DFT results

r²SCAN gives ordered Ta0.5Nb0.5VNi [Amm2, No. 38] a formation energy from the elements of -0.19 eV/atom.

r2SCANh predicts that HgZn15Si8O32 [P1] has a formation energy from the elements of -2.23 eV/atom.

r²SCAN gives a (21-31)-oriented Chevrel-phase LaMo6S8 surface (remark: perhaps lowered by a distortion) a surface energy of 0.75 J m⁻².

r2SCAN+rVV10 gives Nd3Dy [P63/mmc] a modulus of rigidity of 19 GPa and a Young's modulus E of 49 GPa.

r2SCAN+rVV10 gives F5LiU [I41/a, No. 88] (remark: the magnetic order is undecided) a net spin moment of 0.29 μ_B/atom.

r²SCAN predicts that a (001)-oriented O5Sb5Sc9 surface [P4/n, No. 85] (remark: on (001), N next to Sc, H to Sb and Sc) has a DFT-r2SCAN reaction barrier for NH3 dissociation from the adsorbed molecular precursor of 1.82 eV, a NH3 dissociation barrier starting from the gas-phase molecule at the r2SCAN level of 0.80 eV and a NH3 dissociation TS energy (r2SCAN) of 0.797 eV.

rev-vdW-DF2 predicts that HSeTa [R-3m, No. 166] has a net spin moment of 0.00 μ_B/atom.

r²SCAN predicts that monazite-type AsLaO4 has a modulus of rigidity of 47 GPa and a Young's modulus E of 123 GPa.

HSE gives ordered HgSn0.5Si0.5P2 [I-4, No. 82] a net spin moment of 0.00 μ_B/atom.

r²SCAN gives Fe3Ga16Sc4 [P4/mmm, No. 123] a formation energy from the elements of -0.39 eV/atom.

r²SCAN predicts that PrTcAl [Imma] has a modulus of rigidity of 46 GPa and a Young's modulus E of 121 GPa.

PET-MAD, by classical dynamics at 300 K gives C4NbZr3 [R-3m, No. 166] (temperature: 1600) a linear CTE at room temperature (MD, universal potential) of 8.0 ppm/°C.